Calculated properties

## Ag3AuAl2 (Amm2)
DFT-PBEsol results
mass per unit volume: 9.940 g/cm³
mean NN distance: 2.694 Å
length of lattice vector a: 4.622 Å
b: 4.617 Å
lattice constant c: 8.994 Å
average distance between Au and its 14 nearest neighbours: 2.943 Å

## KMgSbBr2Cl4 (C2, monoclinic)
hybrid DFT (HSE06) results
mass per unit volume: 2.809 g/cm³
mean NN distance: 2.645 Å
length of lattice vector a: 6.938 Å
b: 11.74 Å
lattice constant c: 7.082 Å
β angle of the conventional unit cell: 93.55 degrees

## Ba2Sr3Au2O8 (Fmm2, orthorhombic)
hybrid DFT (HSE06) results
remark: doubtful: two programs disagree under PBEsol
mass per unit volume: 7.290 g/cm³

## Sc4SnSe2S (Imma)
DFT (r2SCAN) results
mass per unit volume: 4.810 g/cm³
mean NN distance: 2.743 Å
length of lattice vector a: 7.759 Å
b: 11.07 Å
lattice constant c: 7.855 Å
average distance between Se and its 6 nearest neighbours: 2.744 Å

## MnAu5In (P4/mmm, tetragonal)
DFT-PBEsol results
mass per unit volume: 14.84 g/cm³
average distance between In and its 8 nearest neighbours: 2.876 Å

## ZrSn3O8 (I-42m, tetragonal)
hybrid DFT (HSE06) results
mass per unit volume: 7.003 g/cm³
mean NN distance: 2.003 Å
length of lattice vector a: 5.031 Å
lattice constant c: 10.78 Å
average distance between Zr and its 4 nearest neighbours: 2.083 Å
average distance between Sn and its 4 nearest neighbours: 2.003 Å

## ordered AuRhGeSe3.5S0.5 (Cm, monoclinic)
hybrid DFT (HSE06) results
mass per unit volume: 7.508 g/cm³
mean NN distance: 2.455 Å
length of lattice vector a: 12.76 Å
b: 7.527 Å
lattice constant c: 7.516 Å
β angle of the conventional unit cell: 125.4 degrees

## ordered Sn0.25Ge0.25Si0.5O2 (P1, triclinic)
DFT (r2SCAN) results
mass per unit volume: 3.166 g/cm³
mean NN distance: 1.676 Å
length of lattice vector a: 5.175 Å
b: 5.213 Å
lattice constant c: 7.302 Å
average distance between Ge and its 4 nearest neighbours: 1.745 Å

## ZrCuAgSi2 (F222, orthorhombic)
DFT (r2SCAN) results
mass per unit volume: 6.775 g/cm³
mean NN distance: 2.471 Å
average distance between Cu and its 8 nearest neighbours: 2.580 Å
average distance between Ag and its 8 nearest neighbours: 2.580 Å

## ordered CuAlSTe0.5Se0.5 (Pm, monoclinic)
hybrid DFT (HSE06) results
mass per unit volume: 4.340 g/cm³
mean NN distance: 2.348 Å
length of lattice vector a: 6.749 Å
b: 7.919 Å
lattice constant c: 6.829 Å
β angle of the conventional unit cell: 108.7 degrees

## V14PdIr (Pm-3m)
DFT (r2SCAN) results
mass per unit volume: 7.903 g/cm³
mean NN distance: 2.570 Å
length of lattice vector a: 5.968 Å
average distance between Ir and its 8 nearest neighbours: 2.556 Å
average distance between Pd and its 8 nearest neighbours: 2.613 Å

## SrY3Au4Al4 (Pm, monoclinic)
DFT (r2SCAN) results
mass per unit volume: 8.064 g/cm³
mean NN distance: 2.778 Å
length of lattice vector a: 7.337 Å
b: 4.498 Å
lattice constant c: 7.801 Å
β angle of the conventional unit cell: 90.07 degrees

## Nb2Sn3Pb (Fdd2, orthorhombic)
DFT (r2SCAN) results
mass per unit volume: 9.028 g/cm³
mean NN distance: 2.911 Å
length of lattice vector a: 5.689 Å
b: 19.50 Å
lattice constant c: 9.937 Å
average distance between Sn and its 15 nearest neighbours: 3.402 Å

## ordered BaS0.5Te0.5 (Pmmn, orthorhombic)
DFT (r2SCAN) results
mass per unit volume: 4.689 g/cm³
mean NN distance: 3.265 Å
length of lattice vector a: 4.721 Å
b: 6.804 Å
lattice constant c: 9.576 Å
average distance between S and its 6 nearest neighbours: 3.288 Å

## La3LuNi4Sn2 (Amm2, orthorhombic)
DFT (r2SCAN) results
mass per unit volume: 8.200 g/cm³
mean NN distance: 2.706 Å
length of lattice vector a: 3.785 Å
b: 10.53 Å
lattice constant c: 10.81 Å
average distance between La and its 6 nearest neighbours: 2.980 Å

## Mg2Hg2Te3Se (Pm)
DFT (r2SCAN) results
mass per unit volume: 5.795 g/cm³
mean NN distance: 2.721 Å
length of lattice vector a: 6.375 Å
b: 4.538 Å
lattice constant c: 9.028 Å
β angle of the conventional unit cell: 90.02 degrees